DFT results

At the r²SCAN ΔSCF on r²SCAN+rVV10 geometries level, an N atom (bonded to 2 C and Zr, and to Ga of the surface) of intact adsorbed Zr(NMe2)4 on am-InGaZnO$_{4}$ with a surface OH concentration of 6.9 per nm² (θ = 0.86 nm⁻²) (remark: not checked against measurements; one small patch, and a learned potential made the glass; the surface is metastable, as it has a lower form; at best metastable, as a reacted form is lower) shows a core-level N 1s binding-energy shift (relative to N bonded to 2 C and Zr in gaseous Zr(NMe2)4) of 0.54 eV, an initial-state part of the N 1s shift (relative to N bonded to 2 C and Zr in gaseous Zr(NMe2)4) of 1.42 eV and a final-state (screening) part of the N 1s shift (relative to N bonded to 2 C and Zr in gaseous Zr(NMe2)4) of -0.88 eV. At the transition-state theory on CCSD(T)//PBE0-D3(BJ) level, the gas-phase reaction TeH(OEt) → Te + EtOH (remark: not checked against measurements; the products need a change of spin) shows a log10 of the high-pressure rate constant in s⁻¹ (200 °C) of -4.2, a log10 of the high-pressure rate constant in s⁻¹ (300 °C) of -1.2 and a log10 of the high-pressure rate constant in s⁻¹ (400 °C) of 0.9. At the transition-state theory on ωB97M-V//r²SCAN+rVV10 level, the reaction N-H* + Hf(NMe2)4 → N-Hf(NMe2)3* + HNMe2 (Hf(NMe2)4 = tetrakis(dimethylamido)hafnium) at a full inhibitor layer of bis(dimethylamino)dimethylsilane (bound by SiMe2(NMe2)2 + H* → SiC4H12N* + C2H7N; 2.0 per nm²) on β-Si3N4(0001) with 6.0 OH and 6.0 NH per nm² (1.50 nm² cell, gas at 10 Pa) (remark: not checked against measurements; a surface atom is drawn up, over an unknown barrier; from a constrained structure, not a true saddle; other bonds change too; the final products' energy is unknown; the slab has a lower form; with estimated vibrations) shows a log10 of the net rate per site in s⁻¹, ignoring competing reactions (150 °C) of -55.2, a log10 of the net rate per site in s⁻¹, ignoring competing reactions (250 °C) of -45.2 and a log10 of the net rate per site in s⁻¹, ignoring competing reactions (350 °C) of -38.4. At the rev-vdW-DF2//PBE0-D3(BJ) level, the gas-phase reaction AlBr3 → AlBr2 + Br (remark: not checked against measurements) shows a reaction enthalpy at 298 K of 384.9 kJ/mol. According to HSE06 on r²SCAN+rVV10 geometries, a vacuum-separated Hf$_{0.5}$Zr$_{0.5}$O$_{2}$ (110) slab containing 4 cation planes and constructed from the tetragonal structure (space group P42/nmc) (indexed on a 3.6 × 3.6 × 5.2 Å cell, Hf and Zr in alternate planes, in-plane lattice relaxed, with areas as cut, bare, held to its symmetry) (remark: not checked against measurements; keeps its phase only while its symmetry is held; the k-mesh can miss a band edge) has an electron affinity (from the bulk band edge, mean of both faces) of 3.18 eV. According to r²SCAN+rVV10, an MFM capacitor at 0 V (ferroelectric: tetragonal P4mm PbTiO$_{3}$ (001), both electrodes: Pt (001)) (17 cation planes thick, ending in TiO2, at -1% biaxial strain, fcc Pt strained to fit the film, abrupt single-domain model, planes counted from the interface that the polarization points away from) (remark: not checked against measurements) has a density of states at the Fermi level in cation plane 7 of 6.6e-07 per eV per cation, a density of states at the Fermi level in cation plane 8 of 1.1e-07 per eV per cation, a density of states at the Fermi level in cation plane 9 of 4.5e-07 per eV per cation, a density of states at the Fermi level in cation plane 10 of 4.1e-07 per eV per cation, a density of states at the Fermi level in cation plane 11 of 1e-05 per eV per cation and a density of states at the Fermi level in cation plane 12 of 9.9e-06 per eV per cation. At the r²SCAN on HSE06 geometries level, B on Si's site next to a vacancy of C in 4H-SiC (space group P63mc) (4H polytype, charge 0, spin 1/2, on the hexagonal site of C and the quasi-cubic site of Si, about Cs symmetry, nucleus: Si with 4 C at 1.88 Å, 3.04 Å from the atom with the most spin, mean of 2 alike) shows a net spin on the atom (in its Voronoi cell) of 0.018 electrons. According to r²SCAN, As substituting for Si at the coincidence interface of tetragonal WSi2(110) with Ta-terminated WC-type TaN(0001) (substituting for Si 3.4 Å from the interface plane, one solute atom per 0.71 nm², matched at 4:9 surface cells, rotated by 0.2°, TaN strained by 3.1% and 2.3%) (remark: not checked against measurements; an idealized interface, with no sites tried inside the TaN) has a segregation energy from a substitutional site in bulk WSi2 (negative if bound) of -0.28 eV.